DFT results

- MoPI [P6_3mc], nanosheet, layer number N = 1: PET-OMat-S (machine-learned potential) (remark: doubtful: it includes the strain energy of another functional's geometry) ΔHf 0.0 eV atom⁻¹
- OsRuB4 [Pmm2]: PBEsol ΔHf -0.3 eV atom⁻¹